Computed values

Formula	System	Functional	Remark	ALD window upper limit (scan range 50–400 °C) [°C]
thermal ALD recipe for Ir on Ir(211) (Ir(acac)3 dose, purge, H2O dose, purge)	doses: 10 Pa for 2 s then 100 Pa for 10 s, with 5 s purges, acac: acetylacetonate	a mean-field microkinetic model on r2SCAN+rVV10//rev-vdW-DF2 (worse than guessing on published processes)	this model missed its lab check; every site acts as a step edge in the model; the model has no sink for the precursor's carbon, so any that stays limits growth; no sign that the precursor is stable	400